Computed values

r2SCAN predicts that Pb3Sn3S4Se2 (P3m1) (+2% uniaxial strain along [0001], other dimensions held) has a theoretical minimum direct band gap of 0.427 eV. PBEsol gives orthorhombic B4NiTi (Cmmm) a volume of 8.1 Å³ per atom. r2SCAN+D3(BJ)-ATM predicts that double perovskite Ba2InO6Ta has a ΔEf of -3.03 eV/atom. AM05 predicts that orthorhombic Cu2PbS2Se2Zn (Fmm2) has a near-Fermi-level density of states (DOS, window half-width ≈ 0.2 eV) of 0.317 states/eV per atom. r2SCAN gives tetragonal Al4V2Y (I4/mmm) a phonon resistivity ρph perpendicular to c at T = 300 K of 27.51 micro-ohm cm, a phonon-limited resistivity along the c axis at 300 K of 24.31 micro-ohm cm, an electron-phonon coupling constant λ of 0.273 and a mean free path le of conduction electrons at 300 K of 7.112 nm. MACE-MPA-0 (machine-learned potential) gives monoclinic GeO7SiY2 (P21/m) a ΔEf of -3.06 eV/atom. HISS gives orthorhombic AlGa4In2Sb7 (Imm2) a theoretical energy gap of 1.02 eV. PBEsol predicts that In4As2PSb (I-4) (+1% biaxial strain in the (001) plane) has a volume of 29.2 Å³ per atom.